{"compound": "amorphous oxide with a metal composition of In:Ga:Zn = 4:1:1", "system": "O atom (bonded to 3 In and 1 Ga; 3.12 Å from the defect) at an O vacancy (charge +2; the missing O was bonded to 3 In; nearest metals In at 2.3 Å, In at 2.5 Å, In at 2.8 Å, In at 3.0 Å and In at 3.1 Å)", "method": "r²SCAN", "remark": "not checked against measurements; a learned potential made the glass; without the cell's charged background, about 0.2 eV higher per unit of positive charge; with the core hole its sign may differ", "initial-state ΔBE(O 1s) vs. the O mean in the defect-free film [eV]": -0.02, "initial-state O 1s core-level binding energy shift relative to the same atom in the defect-free structure [eV]": 0.32}
{"compound": "fluorinated (110) surface of rutile SnO2 bearing 9.3 F atoms per nm²", "system": "reaction SnBr* + 3 F* → Sn vacancy + SnF3Br(g) at a top Sn atom (originally bonded to 5 O and 1 F), 1.29 nm² cell", "method": "r²SCAN+rVV10", "remark": "not checked against measurements; sensitive to the slab's thickness", "E_des(etch product) [eV]": 5.71}
{"compound": "S in place of one Ru atom 4.2 Å below the Al/Ru-terminated RuAl(110) surface", "method": "r²SCAN+rVV10 on rescaled rev-vdW-DF2 geometries", "remark": "the same calculation in rev-vdW-DF2 missed its lab check on pure metals; the slab may have a lower magnetic state", "reaction energy for substituting S for Ru, consuming H2S(g) and releasing H2(g) and Ru(s) [eV]": 1.56}
{"compound": "H-covered AlN(0001)-2×2 with N adatoms", "system": "neutral As atom on N's site, 1.00 nm² cell", "method": "rev-vdW-DF2//r²SCAN+rVV10", "remark": "r2SCAN+rVV10 missed its lab check; includes a rearrangement of the surface", "segregation energy from the sixth atomic layer to an adatom's place (negative if favourable) [eV]": -4.33, "segregation energy from the sixth atomic layer to the second atomic layer (negative if favourable) [eV]": -4.44, "segregation energy from the sixth atomic layer to the fourth atomic layer (negative if favourable) [eV]": -0.39}